| crystal | system | theory | remark | result |
|---|---|---|---|---|
| amorphous GeS2 | one H2O molecule, at one cell's bottleneck, centred 2.97 Å from the nearest atom of the undisturbed glass, closest contact H to S 2.76 Å | r2SCAN+rVV10 | not checked against measurements; a learned potential made the glass; what the saddle joins is unconfirmed; the top is approximate, as no saddle converged | energy barrier for permeation from the gas phase to the highest saddle point on the most favourable path through the glass -0.15 eV; energy barrier for diffusion along the easiest path through the glass (highest point minus lowest-energy site) 0.51 eV; ZPVE contribution to the permeation energy barrier 0.03 eV |
| a-CaMgSi2O6 | one triplet O2 molecule, at one cell's bottleneck, in a ring of 1 Ca, 5 Si and 6 O atoms, centred 1.24 Å from the nearest atom of the undisturbed glass, closest contact O to Ca 2.34 Å | rev-vdW-DF2 on r2SCAN+rVV10 geometries | not checked against measurements; a learned potential made the glass; bonds of the glass change; the search can miss sites where the gas takes an electron or reacts; a lower path may be missing | energy barrier for permeation from the gas phase to the highest saddle point on the most favourable path through the glass 2.40 eV; energy barrier for diffusion along the easiest path through the glass (highest point minus lowest-energy site) 1.83 eV |